## reaction Hf(N(CH3)2)(NH2)(Cp)* + H* → Hf(NH2)(Cp)* + HN(CH3)2* on Hf/N-terminated HfN(100)
harmonic transition-state theory on RPBE//rev-vdW-DF2 results
remark: the saddle is only one stage's, and another may be higher; DFT didn't follow the whole path
log10 of the forward reaction rate per site in s⁻¹ at unit coverages and 200 °C: -7.8
log10 of the forward reaction rate per site in s⁻¹ at unit coverages and 300 °C: -4.1
log10 of the forward reaction rate per site in s⁻¹ at unit coverages and 400 °C: -1.5
log10 of the reverse rate coefficient in s⁻¹ per surface site at 300 °C, for unit coverages of the reacting species: 3.7

## reaction Cu(Me-amd)* → Cu(CH3NC(CH3)NCH2)* + H* on Al-terminated θ-CuAl2(001) precovered with 2.7 CH3CH(CH2)CH3 per nm², 1.46 nm² cell, Me-amd: N,N'-dimethylacetamidinate
harmonic transition-state theory on RPBE//rev-vdW-DF2 results
remark: the surface itself rearranges; the layer rearranges into a higher form than its reference, and a lower one may exist; the search may have missed a lower arrangement of the layer; may be too fast, as any rise to the separated fragments isn't counted
log10 of the rate constant of the forward reaction in s⁻¹ at 200 °C: -1.3
log10 of the rate constant of the forward reaction in s⁻¹ at 300 °C: 1.1
log10 of the rate constant of the forward reaction in s⁻¹ at 400 °C: 2.7
log10 of the reactive sticking probability at 300 °C, assuming no blocking by the layer: 0.0

## CH2CH(ads) → CH2C(ads) + H(ads) on the Ir(100) surface
harmonic transition-state theory on RPBE//rev-vdW-DF2 results
log10 of the rate constant of the forward reaction in s⁻¹ at 200 °C: 6.2
log10 of the rate constant of the forward reaction in s⁻¹ at 300 °C: 7.6
log10 of the rate constant of the forward reaction in s⁻¹ at 400 °C: 8.5
log10 of the reverse rate coefficient in s⁻¹ per surface site at 300 °C, for unit coverages of the reacting species: 4.7

## CCN* → CN* + C* on Pt(111)
harmonic transition-state theory on r2SCAN+rVV10//rev-vdW-DF2 results
remark: the same calculation in rev-vdW-DF2 missed its lab check on barriers
log10 of the rate constant of the forward reaction in s⁻¹ at 200 °C: -0.3
log10 of the rate constant of the forward reaction in s⁻¹ at 300 °C: 2.0
log10 of the rate constant of the forward reaction in s⁻¹ at 400 °C: 3.6
log10 of the reverse rate coefficient in s⁻¹ per surface site at 300 °C, for unit coverages of the reacting species: 1.8

## elementary step Al(C2H5)F2* → AlF2* + C2H5* on RuAl(110) with mixed Al/Ru termination
harmonic transition-state theory on r2SCAN+rVV10//rev-vdW-DF2 results
remark: the same calculation in rev-vdW-DF2 missed its lab check on barriers; the slab's lower magnetic state isn't used
log10 of the rate constant of the forward reaction in s⁻¹ at 200 °C: 12.0
log10 of the rate constant of the forward reaction in s⁻¹ at 300 °C: 12.1
log10 of the rate constant of the forward reaction in s⁻¹ at 400 °C: 12.3
log10 of the reverse rate coefficient in s⁻¹ per surface site at 300 °C, for unit coverages of the reacting species: 9.6
log10 of the probability of reaction per surface impingement from the gas at 300 °C: 0.0

## reaction HCOOH* → HCOO* + H* on Ru(0001) precovered with 1.3 hfac per nm², 1.59 nm² cell, hfac: hexafluoroacetylacetonate
harmonic transition-state theory on optB88-vdW//rev-vdW-DF2 results
remark: the same calculation in rev-vdW-DF2 missed its lab check on clean surfaces' barriers; an adsorbed state may be short-lived
log10 of the rate constant of the forward reaction in s⁻¹ at 200 °C: 9.0
log10 of the rate constant of the forward reaction in s⁻¹ at 300 °C: 9.8
log10 of the rate constant of the forward reaction in s⁻¹ at 400 °C: 10.3

## reaction SiH3CH3* → SiH2CH3* + H* on Si-terminated tetragonal MoSi2(112) precovered with 4.0 PF3 per nm², simulation cell of 1.24 nm² in the surface plane
harmonic transition-state theory on r2SCAN+rVV10//rev-vdW-DF2 results
remark: the same calculation in rev-vdW-DF2 missed its lab check on clean surfaces' barriers; the surface itself rearranges; the layer rearranges into a lower form than its reference; the layer has a lower arrangement that the search missed; counts from the reactant's rearranged layer; the top may be too high, as its layer is in a higher form than the reactant's; the search may have missed a lower arrangement of the layer; only an estimate, as no saddle converged
log10 of the rate constant of the forward reaction in s⁻¹ at 200 °C: 3.2
log10 of the rate constant of the forward reaction in s⁻¹ at 300 °C: 4.8
log10 of the rate constant of the forward reaction in s⁻¹ at 400 °C: 5.9

## reaction Ni(tmeda)Cl2* → Ni(tmeda)Cl* + Cl* on Al-terminated NiAl(100), tmeda: tetramethylethylenediamine
harmonic transition-state theory on r2SCAN+rVV10//rev-vdW-DF2 results
remark: the same calculation in rev-vdW-DF2 missed its lab check on barriers; may be bound too weakly, as this method favours another spin; it probably has a faster way to split
log10 of the rate constant of the forward reaction in s⁻¹ at 200 °C: 10.9
log10 of the rate constant of the forward reaction in s⁻¹ at 300 °C: 11.2
log10 of the rate constant of the forward reaction in s⁻¹ at 400 °C: 11.4
log10 of the reverse rate coefficient in s⁻¹ per surface site at 300 °C, for unit coverages of the reacting species: 8.7
log10 of the probability of reaction per surface impingement from the gas at 300 °C: 0.0

## the reaction H2* → 2 H* on Mo(110) precovered with 6.2 I per nm², 1.12 nm² cell
harmonic transition-state theory on rev-vdW-DF2 results
remark: this method missed its lab check on clean surfaces' barriers
log10 of the rate constant of the forward reaction in s⁻¹ at 200 °C: 13.0
log10 of the rate constant of the forward reaction in s⁻¹ at 300 °C: 13.0
log10 of the rate constant of the forward reaction in s⁻¹ at 400 °C: 13.0
log10 of the reverse rate coefficient in s⁻¹ per surface site at 300 °C, for unit coverages of the reacting species: 4.9
log10 of the reactive sticking probability at 300 °C, assuming no blocking by the layer: -0.5

## the reaction Al(CH3)F* → AlF* + CH3* on Al-terminated D023-ZrAl3(110)
harmonic transition-state theory on RPBE//rev-vdW-DF2 results
log10 of the rate constant of the forward reaction in s⁻¹ at 200 °C: 7.1
log10 of the rate constant of the forward reaction in s⁻¹ at 300 °C: 8.0
log10 of the rate constant of the forward reaction in s⁻¹ at 400 °C: 8.7
log10 of the reverse rate coefficient in s⁻¹ per surface site at 300 °C, for unit coverages of the reacting species: 11.7

## the reaction Si2H6* → SiH3SiH2* + H* on Si-terminated CoSi2(111) precovered with 9.9 Cl per nm², 1.12 nm² cell
harmonic transition-state theory on r2SCAN+rVV10//rev-vdW-DF2 results
remark: the same calculation in rev-vdW-DF2 missed its lab check on clean surfaces' barriers; the surface itself rearranges; the layer has a lower arrangement that the search missed; the layer rearranges into a higher form than its reference, and a lower one may exist; may include a further rebuilding of the surface; a lower path may have been missed
log10 of the rate constant of the forward reaction in s⁻¹ at 200 °C: -10.6
log10 of the rate constant of the forward reaction in s⁻¹ at 300 °C: -6.8
log10 of the rate constant of the forward reaction in s⁻¹ at 400 °C: -4.2

## reaction Rh(CH2CHCHCH2)(Cp)* → Rh(CH2CHCCH2)(Cp)* + H* on Rh(111)
harmonic transition-state theory on rev-vdW-DF2 results
remark: this method missed its lab check on barriers; an adsorbate's ring lies on the surface, and has nearly left its metal
log10 of the rate constant of the forward reaction in s⁻¹ at 200 °C: 7.0
log10 of the rate constant of the forward reaction in s⁻¹ at 300 °C: 7.9
log10 of the rate constant of the forward reaction in s⁻¹ at 400 °C: 8.6

## Mo(cyclo[CCHCHCHCHCH])(C6H6)* → Mo(C6H6)* + cyclo[CCHCHCHCHCH]* on Si-terminated Mo5Si3(110)
harmonic transition-state theory on optB88-vdW//rev-vdW-DF2 results
remark: the same calculation in rev-vdW-DF2 missed its lab check on barriers
log10 of the rate constant of the forward reaction in s⁻¹ at 200 °C: 4.9
log10 of the rate constant of the forward reaction in s⁻¹ at 300 °C: 6.3
log10 of the rate constant of the forward reaction in s⁻¹ at 400 °C: 7.2
log10 of the reverse rate coefficient in s⁻¹ per surface site at 300 °C, for unit coverages of the reacting species: 0.9

## decomposition of surface-bound Ni(CO)2 to surface-bound Ni(CO) and CO on aluminum-terminated Ni2Al3(10-11)
harmonic transition-state theory on r2SCAN+rVV10//rev-vdW-DF2 results
remark: the same calculation in rev-vdW-DF2 missed its lab check on barriers
log10 of the rate constant of the forward reaction in s⁻¹ at 200 °C: 1.4
log10 of the rate constant of the forward reaction in s⁻¹ at 300 °C: 3.4
log10 of the rate constant of the forward reaction in s⁻¹ at 400 °C: 4.8
log10 of the reverse rate coefficient in s⁻¹ per surface site at 300 °C, for unit coverages of the reacting species: 6.9

## reaction Ta((CH3)3CN)(N(CH3)2)(NH)* + H* → Ta((CH3)3CN)(NH)* + HN(CH3)2* on N-terminated ε-TaN(10-11)
harmonic transition-state theory on optB88-vdW//rev-vdW-DF2 results
remark: the same calculation in rev-vdW-DF2 missed its lab check on barriers; the saddle is only one stage's, and another may be higher; DFT didn't follow the whole path
log10 of the forward reaction rate per site in s⁻¹ at unit coverages and 200 °C: -14.0
log10 of the forward reaction rate per site in s⁻¹ at unit coverages and 300 °C: -9.2
log10 of the forward reaction rate per site in s⁻¹ at unit coverages and 400 °C: -5.8
log10 of the reverse rate coefficient in s⁻¹ per surface site at 300 °C, for unit coverages of the reacting species: 2.4

## SiH3CH3* dissociation to SiH2CH3* + H* over Br-precovered (8.8 nm⁻²), Si-terminated C54-TiSi2(111), simulation cell of 1.36 nm² in the surface plane
harmonic transition-state theory on rev-vdW-DF2 results
remark: this method missed its lab check on clean surfaces' barriers; the surface itself rearranges; an adsorbed state may be short-lived; the layer has a lower arrangement that the search missed; the search may have missed a lower arrangement of the layer; may include a further rebuilding of the surface; the layer is metastable
log10 of the rate constant of the forward reaction in s⁻¹ at 200 °C: 1.1
log10 of the rate constant of the forward reaction in s⁻¹ at 300 °C: 2.7
log10 of the rate constant of the forward reaction in s⁻¹ at 400 °C: 3.9

## NiCl2* + Si* → NiCl* + SiCl* on Si-terminated NiSi2(111) with a Si precoverage of 15.6 per nm², simulation cell of 1.15 nm² in the surface plane
harmonic transition-state theory on RPBE//rev-vdW-DF2 results
remark: an adsorbed state may be short-lived; it may split as it lands; the surface itself rearranges; a lower path, on which other bonds change too, may exist; the path may rise further; only an estimate, as no saddle converged
log10 of the forward reaction rate per site in s⁻¹ at unit coverages and 200 °C: 6.9
log10 of the forward reaction rate per site in s⁻¹ at unit coverages and 300 °C: 7.9
log10 of the forward reaction rate per site in s⁻¹ at unit coverages and 400 °C: 8.6

## elementary step SiICH3* → SiCH3* + I* at the Si/Ti-terminated (0001) surface of Ti5Si3
harmonic transition-state theory on RPBE//rev-vdW-DF2 results
remark: the program warned about an electronic state; the saddle is mainly another motion than the bond's breaking
log10 of the rate constant of the forward reaction in s⁻¹ at 200 °C: 7.1
log10 of the rate constant of the forward reaction in s⁻¹ at 300 °C: 8.1
log10 of the rate constant of the forward reaction in s⁻¹ at 400 °C: 8.8
log10 of the reverse rate coefficient in s⁻¹ per surface site at 300 °C, for unit coverages of the reacting species: -0.1

## reaction ScCp2Cl* → Sc(cyclo[CCHCHCHCH])CpCl* + H* on Sc/Si-terminated ScSi(010) (axes c < a < b)
harmonic transition-state theory on r2SCAN+rVV10//rev-vdW-DF2 results
remark: the same calculation in rev-vdW-DF2 missed its lab check on barriers
log10 of the rate constant of the forward reaction in s⁻¹ at 200 °C: 7.6
log10 of the rate constant of the forward reaction in s⁻¹ at 300 °C: 8.6
log10 of the rate constant of the forward reaction in s⁻¹ at 400 °C: 9.3
log10 of the reverse rate coefficient in s⁻¹ per surface site at 300 °C, for unit coverages of the reacting species: 2.4
log10 of the probability of reaction per surface impingement from the gas at 300 °C: 0.0

## elementary step *SiHCH3 → *SiCH3 + *H on the Ni/Si-terminated (010) facet of NiSi in the cell setting with b < a < c
harmonic transition-state theory on r2SCAN+rVV10//rev-vdW-DF2 results
remark: the same calculation in rev-vdW-DF2 missed its lab check on barriers; no saddle was found on the path
log10 of the rate constant of the forward reaction in s⁻¹ at 200 °C: 11.7
log10 of the rate constant of the forward reaction in s⁻¹ at 300 °C: 12.0
log10 of the rate constant of the forward reaction in s⁻¹ at 400 °C: 12.3
log10 of the reverse rate coefficient in s⁻¹ per surface site at 300 °C, for unit coverages of the reacting species: 10.2